DFT results

compound, symmetry, theory, heat of formation [eV/atom]
CoPtAl2, P4/mmm, PBE, -0.77
Hf2CN, R-3m, PET-OMat-S (machine-learned potential), -1.47
Pb2SnSeTe2, Cm, r2SCAN, -0.46
SiGe5N8, R-3m, PET-OMat-S+D3(BJ) (machine-learned potential), -0.32
Pt2CdIn3Zn2, I4mm, PET-MAD-S 1.6 (machine-learned potential), -0.21
PdCdHgAl, Pm, PBEsol, -0.26
W2P3N, Cm, PBEsol, -0.28
Pd2PtCo3O6, C2/m, PBEsol, -0.91